According to harmonic transition-state theory on r2SCAN+rVV10//rev-vdW-DF2, adsorbed CH₃NH₂ splitting into adsorbed CH₃ and NH₂ on θ-CuAl₂(101) (Al/Cu-terminated) (remark: the same calculation in rev-vdW-DF2 missed its lab check on barriers) has a log10 of the forward rate constant in s⁻¹ (200 °C) of -5.0, a log10 of the forward rate constant in s⁻¹ (300 °C) of -1.9, a log10 of the forward rate constant in s⁻¹ (400 °C) of 0.3, a log10 of the backward rate constant in s⁻¹ (300 °C, per site at unit coverages) of -11.0 and a log10 of the reaction probability per collision from the gas (300 °C) of -8.1.

According to r2SCAN, the Al-Cl pair (Al on Ru's site and Cl off-centre on a vacant Ru site) in Ru (P6$_3$/mmc, no. 194) (96-site cell, d$_{pair}$ = 2.88 Å, site-to-site distance 2.71 Å, 1 host neighbor in common, CN(Cl–Ru) = 3) has a change in the relaxation volume on pairing of 0.2 Å³, a largest displacement of a host atom of 0.09 Å, a Bader charge of Al of 1.93 e, a shortest Al-Ru distance of 2.61 Å, a displacement of Al off the lattice site of 0.08 Å and a Bader charge of Cl of -0.50 e.

According to r2SCAN, Cl substituting for Al at the metastable form of the coincidence interface of Al-terminated θ-CuAl2(001) with N-terminated WC-type TaN(0001) (one solute atom per 1.08 nm², matched at 3:15 surface cells, rotated by 15°, TaN strained by 0.1% and -3.7%) (remark: not checked against measurements; an idealized interface, with no sites tried inside the TaN; the clean interface may be only metastable; may depend strongly on the coverage; a lower structure may exist; the fracture surfaces are metastable; a lower, rearranged form isn't counted; the conductor would break within itself first) has a free-surface segregation energy from a substitutional site in bulk CuAl2 (negative if bound) (solute on the CuAl2 fracture surface) of -3.58 eV.

According to rev-vdW-DF2//r2SCAN+rVV10, the reaction Ge-O-H* + InMe3 → Ge-O-InMe2* + CH4 (next cycle's ligand exchange; following O-H* + GeCl4 → O-GeCl3* + HCl and then O-GeCl3* + H2O → O-GeCl2(OH)* + HCl and then O-GeCl2(OH)* + H2O → O-GeCl(OH)2* + HCl and then O-GeCl(OH)2* + H2O → O-Ge(OH)3* + HCl; the grafted Ge is bonded to one O of the surface) on α-cristobalite SiO2(101) with 4.9 single silanols per nm² (1.63 nm² cell) (remark: r2SCAN+rVV10 missed its lab check on barriers) has an activation barrier (from the adsorbed state) of 0.60 eV, a transition-state energy (relative to the separated reactants) of -0.15 eV, a reverse barrier (from the adsorbed products) of 1.52 eV and an overall barrier (largest rise from any state to a later one, desorption included) of 0.60 eV.

At the LAK on r2SCAN geometries level, an O atom (bonded to 4 Zn; 3.78 Å from the defect) at an O vacancy holding one H (charge -1; as H on metal; the missing O was bonded to 1 In and 3 Zn; nearest metals Zn at 1.8 Å, Zn at 2.0 Å, Zn at 2.2 Å, In at 2.7 Å and Zn at 3.0 Å) in a-InZnO (In:Zn = 1:5) (remark: such values missed their lab check; a learned potential made the glass; it may ionize in a larger cell; metals trap two of the electrons, and in HSE06 such forms are almost never as stable as charge +1; includes a lasting rearrangement of the glass) shows a quadrupole coupling C_Q of ¹⁷O of 2.88 MHz.

According to HSE06, Al,H-codoped polar orthorhombic HfO₂ (Pca2₁) with Al on 6.25% of cation sites and H on 3.12% of anion sites (stress-free, one quasi-random Hf30Al2O62H2 cell, single domain, axis 1 the long one and 3 along the polarization as counted from fluorite) (remark: not checked against measurements) has a piezoelectric constant d33 of -2.5 pm/V, a piezoelectric constant d31 of -4.5 pm/V, a piezoelectric constant d32 of -1.2 pm/V, a piezoelectric constant d15 of -5.0 pm/V, a piezoelectric constant d24 of 5.4 pm/V and a piezoelectric constant d33,f of a clamped film (along c) of -4.04 pm/V.

According to HSE06-D3(BJ)//r2SCAN+rVV10, the etch step (*Ge)3Ge(OH) + H2O(g) + H2O(g) → (*Ge)2Ge(OH)2 + *GeH + H2O(g) (H2O breaking the Ge-Ge back bond, with a second H2O as the proton's relay) on Ge(111), with one H on each top Ge atom (1.25 nm² cell) (remark: its k-points omit Γ, so the gap may be too wide) has a computed gap of the thin slab with its surface states (before the step) of 1.82 eV, a highest occupied level of the slab (before the step, relative to vacuum) of -4.94 eV, a lowest unoccupied level of the slab (before the step, relative to vacuum) of -3.12 eV, a computed gap of the thin slab with its surface states (at the transition state) of 1.78 eV, a computed gap of the thin slab with its surface states (after the step, with any gaseous product gone) of 1.88 eV and a highest occupied level of the slab (after the step, with any gaseous product gone, relative to vacuum) of -5.04 eV.

At the HSE06 ΔSCF on r2SCAN+rVV10 geometries level, an Al atom (bonded to 3 C, and to O of the surface) of intact adsorbed AlMe3 on bare amorphous Al2O3 (coverage 0.90 per nm²) (remark: not checked against measurements; one small patch, and a learned potential made the glass; at best metastable, as a reacted form is lower) shows a core-level Al 2p3/2 binding-energy shift (relative to Al bonded to 3 C in gaseous AlMe3) of -0.32 eV.

According to r2SCAN+rVV10//rev-vdW-DF2, the reaction Ir(cyclo[CCHCHCHCH])* → Ir* + cyclo[CCHCHCHCH]* on Si-terminated IrSi(011) (axes b < a < c) precovered with 15.3 Si per nm² (1.57 nm² cell) (remark: the same calculation in rev-vdW-DF2 missed its lab check on clean surfaces' barriers; an adsorbed state may be short-lived; the saddle has no imaginary mode on a rigid slab; the layer is metastable) has an activation barrier from the adsorbed reactant of 1.43 eV.

At the rev-vdW-DF2//r2SCAN+rVV10 level, the removal of one surface atom as AuCl3(g) on initially clean Au(111) after adsorption of 3.4 Cl atoms per nm² (0.87 nm² cell) (remark: not checked against measurements; an upper bound) shows a removal energy (at the easiest site found, with any ligands taken from the surface) of 4.01 eV.

According to HSE06 ΔSCF on r2SCAN+rVV10 geometries, a surface O atom (bonded to H and Zn, and to Sn of the adsorbate; 0.7 Å above the adsorbate-free surface's top heavy atom) beside the adsorbed product of the step O-Sn(OMe)3* + H2O → O-Sn(OH)(OMe)2* + MeOH (earlier: Sn(OMe)4 monomer binds at O-H and loses OMe as MeOH) on hydroxylated wurtzite ZnO(0001) (5.6 bridging OH/nm²) (coverage 0.92 per nm²) (remark: its lab check passed, but had no case like this; the slab has an unscreened polarization field; the slab's own field lowers the top's lines by roughly 0.2 eV against the substrate's; the product may have lower forms) has a core-level O 1s binding energy (from the vacuum level of the adsorbate-free surface, calibrated to one measured line) of 535.31 eV and a core-level O 1s binding-energy shift (relative to the substrate's own line) of 2.20 eV.

According to HISS, the Sn_{P} defect in zinc-blende gallium phosphide (F4̄3m) (net spin 1 μB at charge 0 and 0 μB at charge -1) (remark: such values missed their lab check) has an emission width at 0 K (electron capture at charge 0) of 0.22 eV and an emission width at 0 K (hole capture at charge -1) of 0.17 eV.

At the r2SCAN level, a Ga atom (bonded to 5 O; to 4 O without the defect; 2.38 Å from the defect) at interstitial H (charge -1; as a hydroxyl; nearest metals Ga at 2.4 Å, Ga at 2.7 Å, Ga at 2.7 Å, In at 2.7 Å and In at 2.8 Å) in a-InGaZnO (In:Ga:Zn = 1:3:2) (remark: not checked against measurements; a learned potential made the glass; metals trap two of the electrons, and in HSE06 such forms are almost never as stable as charge +1; without the cell's charged background, about 0.2 eV higher per unit of positive charge; with the core hole its sign may differ) shows an initial-state Ga 1s binding-energy shift (relative to its element's mean in the defect-free film) of 0.20 eV and an initial-state Ga 1s binding-energy shift (relative to the same atom without the defect) of -0.26 eV.

According to transition-state theory on RPBE with PBEsol's prefactor, an isolated Co atom adsorbed on Rh(111) covered by two pseudomorphic Ir overlayers (remark: not checked against measurements; the added element's arrangement is assumed) has a rate per path of hopping in the easiest direction (25 °C) of 9.5e+08 s⁻¹, a rate per path of hopping in the easiest direction (100 °C) of 4.9e+09 s⁻¹, a rate per path of hopping in the easiest direction (250 °C) of 3.1e+10 s⁻¹ and a rate per path of hopping in the easiest direction (400 °C) of 8.8e+10 s⁻¹.

According to r2SCAN, N diffusion along the coincident-site Ir(111)/TaN(0001) heterointerface (Ta-terminated, WC-type TaN) (matched at 16:13 surface cells, rotated by 13.9°, TaN strained by 2.7% and 2.7%) (remark: this method missed its lab check; an idealized interface) has an energy of the substitutional N above the most stable state of N there of 0.99 eV and an energy of the interstitial N above the most stable state of N there of 0.00 eV.

According to PBEsol on HSE06 geometries, Mn on Zr's site in monoclinic ZrO2 (P21/c) (charge +1, spin 2, about C1 symmetry, nucleus: O with 1 Mn at 2.05 Å and 3 Zr at 2.16 to 2.48 Å, 2.05 Å from the atom with the most spin) has an isotropic ¹⁷O hyperfine coupling a of 0.13 MHz, an axial ¹⁷O hyperfine coupling b (A∥ = a + 2b) of 1.67 MHz, a quadrupole coupling eQVzz/h of ¹⁷O of -2.92 MHz and a net spin on the atom (in its Voronoi cell) of 0.025 electrons.

At the r2SCAN level, He at a vacancy trap on the Si sublattice of cobalt monosilicide (P2₁3) (He next to 7 Co and 6 Si) (remark: rough, from a coarse k-mesh) shows a relaxation volume of 1.8 Å³.

According to rev-vdW-DF2, an ordered monolayer of the phosphonic acid C7H9O3P (R-PO(OH)2 → RPO3H* + ½ H2, R = benzyl) on bare Co(0001) (3.81 molecules per nm², 2 per cell) (remark: not checked against measurements) has a reaction energy per molecule (from the uncoated surface and the gas, negative if favourable) of -2.13 eV, a reaction energy per area (from the uncoated surface and the gas, negative if favourable) of -8.1 eV/nm² and a work function of the uncoated surface of 5.23 eV.

At the PBEsol on r2SCAN geometries level, Ti_Ta in a-Ta₃₉Al₁₄N₄₇ (mean over sites) (remark: not checked against measurements; a learned potential made the glass) shows a substitution energy (against bulk Ti and bulk Ta) of -0.90 eV.

At the PBEsol level, the band of the bend of CH bonded to two C and two Mo (mixed with the C-C stretch of CH bonded to two C and Mo; the highest in wavenumber of 7 such; one mode per cell) at the reacting site after the step RuCp2 → Ru(C5H5)* + C5H5* on clean Mo(110) surface (1.1 nm² cell) (remark: such values missed their lab check in r2SCAN+rVV10; the product may have lower forms) shows a harmonic wavenumber of 1307 cm-1.

According to harmonic transition-state theory on rev-vdW-DF2, the reaction OC(O)CC(O)O* → CC(O)O* + CO2* on Ir(100) (remark: this method missed its lab check on barriers) has a log10 of the forward rate constant in s⁻¹ (200 °C) of 1.3, a log10 of the forward rate constant in s⁻¹ (300 °C) of 3.5, a log10 of the forward rate constant in s⁻¹ (400 °C) of 5.0 and a log10 of the backward rate constant in s⁻¹ (300 °C, per site at unit coverages) of 5.5.

According to rev-vdW-DF2, an ordered monolayer of the thiol C10H5F17S (R-SH → RS* + H*, R = 1H,1H,2H,2H-perfluorodecyl, H* on a surface anion) on unfunctionalized AlN(101̄0) (2.59 molecules per nm², 2 per cell) (remark: this kind of calculation missed its lab check; such changes were mostly too negative; a packing with broken molecules is lower, so the layer may not last) has a change in work function on coating (the step in the vacuum level, with no band bending) of -0.05 eV.

According to rev-vdW-DF2//r2SCAN+rVV10, the reaction NH2* → NH* + H* (ligand's decomposition on a metal; following NH3 → NH2* + H) on Cu(111) clean surface (0.88 nm² cell) (remark: not checked against measurements) has an activation barrier of 1.43 eV and a reverse barrier of 0.86 eV.

At the r2SCAN level, diffusion of the pair of substitutional Cl and a vacancy on Ru sites along the coincidence interface of RuAl(110) with O-terminated α-quartz SiO2(0001) (matched at 10:6 surface cells, rotated by 0°, SiO2 strained by 1.1% and -1%) (remark: this method missed its lab check; an idealized interface; the host has moments that may be an artifact; not relaxed in its magnetic state; the interface was relaxed in a higher electronic state) shows a segregation energy from the same defect in bulk RuAl (negative if bound) of -7.40 eV.

At the r2SCAN level, a Zn atom (neighbours O at 1.90 and 1.96 Å; H at 1.55 Å; nearest metal Zn at 2.98 Å; 1.55 Å from the defect) at an O vacancy holding two H (charge 0; as two H on metals; the missing O was bonded to 3 In and 1 Ga; nearest metals Ga at 1.9 Å, In at 2.3 Å, In at 2.4 Å, In at 2.8 Å and Zn at 3.3 Å) in InGaZnO₄ (amorphous, low density, 5.53 g/cm³) (remark: such values missed their lab check; a learned potential made the glass; includes a lasting rearrangement of the glass) shows a quadrupole coupling C_Q of ⁶⁷Zn of 46.4 MHz and a field-gradient asymmetry η of 0.76.

According to HSE06 on r2SCAN geometries, an O atom (bonded to 3 In and 1 Ga; 2.97 Å from the defect) at interstitial H (charge -1; as a hydroxyl; nearest metals Ga at 2.6 Å, In at 2.7 Å, In at 2.7 Å, In at 2.8 Å and Ga at 3.0 Å) in a-InGaO (In:Ga = 2:1) (remark: such values missed their lab check; a learned potential made the glass; it may ionize in a larger cell; metals trap two of the electrons, and in HSE06 such forms are almost never as stable as charge +1) has a quadrupole coupling C_Q of ¹⁷O of -2.98 MHz.

According to LAK on r2SCAN geometries, C-substituted GaAlAs₂ (P-4m2, 3.12% of Ga atoms replaced, dopant density 3.4×10²⁰ cm⁻³) (ordered alloy, periodic array of neutral dopants, at the undoped r2SCAN lattice, no spin-orbit coupling) (remark: not checked against measurements) has a shift of the valence band edge on doping (aligned at the host's cores) of -0.003 eV, a spectral weight kept by the valence band edge of 98 %, a share of the valence band edge on C of 0.2 % and a spin splitting of the valence band edge (minority minus majority) of 0.004 eV.

At the HSE06+rVV10 on r2SCAN+rVV10 geometries level, one Pt atom on free-standing pristine monolayer 1H-WSe2, at 2% biaxial tension (remark: the same calculation in r2SCAN+rVV10 missed its lab check; the top is a crossing of two electronic states) shows an energy relative to the free atom (at the transition state for passing through) of -0.93 eV.

At the PBE0-D3(BJ) on r2SCAN+rVV10 geometries level, one HCl molecule in amorphous phase of GeS₂ (at one cell's bottleneck, centred 2.56 Å from the nearest atom of the undisturbed glass, closest contact H to S 1.97 Å) (remark: not checked against measurements; a learned potential made the glass; for the intact gas, which may also react with the glass) shows a barrier to permeation (highest point of the easiest path through the glass, relative to the free gas) of 0.51 eV and a barrier to diffusion (highest point of the easiest path through the glass, relative to the lowest site) of 0.96 eV.

At the DD-r2SCAN level, the Al_{Si}–As_{Si} center in 4H-silicon carbide (in its lowest form at each charge) (remark: not checked against measurements) shows a lowest principal value of the elastic dipole (positive if it expands the crystal) (charge 0) of 7.7 eV, a middle principal value of the elastic dipole (positive if it expands the crystal) (charge 0) of 7.9 eV and a highest principal value of the elastic dipole (positive if it expands the crystal) (charge 0) of 8.0 eV.

At the RPBE on r2SCAN geometries level, the Re_{Hf} defect in hafnium diboride (P6/mmm) (remark: not checked against measurements; may not be converged with the cell's size) shows a solution energy (against bulk Re and bulk Hf) of 3.89 eV.

According to r2SCAN+rVV10, the reaction Si-H* + SiH3(NiPr2) → Si-NiPr2* + SiH4 (ligand's swap with surface hydrogen) on Si(100)-2×1 slab with the dangling bond of every dimer atom saturated by one H (1.18 nm² cell) (remark: its k-points omit Γ, so the gap may be too wide) has a highest occupied level of the slab (before the step, relative to vacuum) of -5.25 eV, a lowest unoccupied level of the slab (before the step, relative to vacuum) of -3.56 eV and a highest occupied level of the slab (after the step, with any gaseous product gone, relative to vacuum) of -4.68 eV.